Computed values

Task: estimate the HSE06//r2SCAN+rVV10 result for the reaction H(surface) + HCl(g) → Cl(surface) + H2(g) on diamond(100)-(2×1), with one H on each dimer atom, after replacing 1.0 H per nm² by Cl (1.01 nm² slab cell) (remark: r2SCAN+rVV10 missed its lab check on metals).
Answer: mean reaction energy (from zero up to this coverage) 0.85 eV

Task: estimate the HSE06 result for the C_N–V_O complex in sinoite (disilicon dinitride oxide) (ground-state structure at each charge state q) (remark: the supercell may bias an open shell's anisotropy; not checked against measurements).
Answer: change in formation energy at a hydrostatic volume change of -1.5% (charge 0) -52 meV, change in formation energy at a hydrostatic volume change of +1.5% (charge 0) 49 meV, change in formation energy at -2% biaxial strain in the (001) plane (charge 0) -352 meV, change in formation energy at +2% biaxial strain in the (001) plane (charge 0) 281 meV, change in formation energy at -1% strain under uniaxial stress along [100] (charge 0) -154 meV and change in formation energy at +1% strain under uniaxial stress along [100] (charge 0) 141 meV